We ran GGA-PBEsol on Ba2TiPbO6 (P4/mmm) and found that its volume is 14.0 Å³/atom.
When ordered Sr0.5Ba0.5ZrO3 (#225) is calculated with r²SCAN, the density is 5.734 g/cm³ and the mean distance to the nearest neighbour is 2.262 Å.
We ran GGA-PBE on NbScH2 (#47) (+2.4% biaxial strain in the (100) plane) and found that its density of states within about 0.2 eV of the Fermi level is 0.461 states/eV per atom, its energy relative to the unstrained cell is 9.894 meV/atom and its mean in-plane stress, positive in tension is 5.740 GPa.
We ran LDA on ordered CsSnCl1.5Br1.5 (#99) and found that its mean electron mass is 0.39 m_e.
When potassium hexabromostannate (#14) (-0.5% biaxial strain in the (001) plane) is calculated with GGA-PBEsol, the mean electron mass is 0.55 m_e.
When TaMo5 (Cmmm) (-1% biaxial strain in the (001) plane) is calculated with GGA-PBE (remark: doubtful: the average over energy may be far from the value at the Fermi level itself, and can even change the other way), the density of states within about 0.2 eV of the Fermi level is 0.534 states/eV per atom.
We ran MACE-MPA-0 (machine-learned potential) on Ni6CoMn (#25) and found that its volume is 11.2 Å³/atom.
We ran LDA on ordered In0.5Ga0.5S (#187) and found that its hole mass (harmonic mean over directions) is 0.304 m_e, its shear modulus (Hill average) is 20.33 GPa, its Young's modulus (Hill average) is 51.48 GPa, its elastic constant C11 is 99.58 GPa and its elastic constant C12 is 30.34 GPa.
We ran GGA-PBE on In5Sb4Bi (#8) and found that its computed band gap is 0.00 eV.
When Ga3Al3N3As2P (P31m) (-3.6% biaxial strain in the (0001) plane, other dimensions held) is calculated with r²SCAN, the computed band gap is 0.00 eV.
When Ti4N4SO (#8) (+3% shear strain between [100] and [010]) is calculated with MACE-MPA-0+D3(BJ) (machine-learned potential), the energy relative to the unstrained cell is 0.671 meV/atom and the shear stress is 0.432 GPa.
When Ti3SrO6 (#123) is calculated with MACE-MPA-0 (machine-learned potential), the bulk modulus is 178 GPa.
We ran optB86b-vdW on TaNbWC3 (P3m1) and found that its density of states within about 0.2 eV of the Fermi level is 0.419 states/eV per atom.
When ordered Na0.8Li0.2Br (#139) is calculated with GGA-PBE, the volume is 26.3 Å³/atom.
When Al2FeRu (#123) (at 6 GPa) is calculated with PW91 (remark: doubtful), the net moment is 0.20 μB/atom.
We ran PBE+SOC on L10 PtZn (P4/mmm) (at 12 GPa) and found that its density of states within about 0.2 eV of the Fermi level is 0.213 states/eV per atom and its mean Fermi velocity is 11.14 10⁵ m/s.
When In3NPAs (P3m1) is calculated with SevenNet-l3i5 (machine-learned potential), the elastic constant C44 is 24.43 GPa, the Poisson's ratio (Hill average) is 0.312, the longitudinal speed of sound in a polycrystal is 4.231 km/s, the transverse speed of sound in a polycrystal is 2.209 km/s and the elastic Debye temperature is 256.4 K.
We ran GGA-PBE on NbHfCo4Si4 (#65) (+2.4% biaxial strain in the (010) plane) and found that its computed band gap is 0.00 eV.
We ran GGA-PBE on SnSiO4 (Cmmm) and found that its density is 5.711 g/cm³, its mean distance to the nearest neighbour is 1.858 Å, its lattice constant a is 6.331 Å, its lattice constant b is 6.502 Å, its lattice constant c is 2.978 Å and its mean distance from the Si site to its 6 nearest neighbours is 1.850 Å.
We ran PET-OMat-S (machine-learned potential) on Co2Sr (#227) and found that its longitudinal speed of sound in a polycrystal is 3.691 km/s, its transverse speed of sound in a polycrystal is 1.575 km/s and its elastic Debye temperature is 204.9 K.
We ran GGA-PBEsol on hexagonal molybdenum phosphide (-3% uniaxial strain along [11-20]) and found that its density of states within about 0.2 eV of the Fermi level is 0.367 states/eV per atom, its mean Fermi velocity is 6.517 10⁵ m/s, its energy relative to the unstrained cell is 12.15 meV/atom and its uniaxial stress, positive in tension is -9.489 GPa.
When CsKPtCl3Br3 (R3m) is calculated with PET-MAD-S 1.6 (machine-learned potential), the energy of formation is -1.41 eV/atom.
When Ni5Co4Fe2Mn (#47) is calculated with r²SCAN+rVV10, the density of states within about 0.4 eV of the Fermi level is 0.678 states/eV per atom, the spin polarisation near the Fermi level is -52.33 % and the largest spin moment on one atom is 3.198 μB.
We ran SevenNet-l3i5 (machine-learned potential) on BiAgF4 (#65) and found that its bulk modulus is 31 GPa.
We ran SevenNet-0 (machine-learned potential) on FeCo2CSn (P4/mmm) (+3.38% shear strain between [001] and [110]) and found that its energy relative to the unstrained cell is 0.867 meV/atom and its shear stress is 0.740 GPa.
When Sn2CuAu (#44) (-1% uniaxial strain along [010]) is calculated with MACE-MPA-0 (machine-learned potential), the volume is 21.6 Å³/atom.
When ordered InP0.5As0.5 (#40) is calculated with GFN1-xTB (tight binding), the shear modulus (Hill average) is 19.11 GPa, the Young's modulus (Hill average) is 51.83 GPa, the highest zone-centre vibration of the computed cell is 337.1 cm⁻¹ and the energy relative to the I-42d order is 2.503 meV/atom.
When WNb3O8 (#65) is calculated with r²SCAN, the volume is 11.6 Å³/atom.
When Sn2Ag3Au3 (#25) is calculated with PET-OMAD-S (machine-learned potential) (remark: without LO-TO splitting), the top optical phonon is 176 cm-1.
When Pb8SnSiGe2 (I4/mmm) is calculated with PET-OMat-S (machine-learned potential), the volume is 32.9 Å³/atom.
We ran PET-MAD-S 1.6 (machine-learned potential) on silicon nitride (#176) (at 20 GPa, started as P63) and found that its enthalpy relative to the I-43d structure is 3.69 meV/atom.
When iridium (#194) is calculated with GGA-PBEsol, the density of states within about 0.2 eV of the Fermi level is 0.980 states/eV per atom and the energy relative to the fcc structure is 22.61 meV/atom.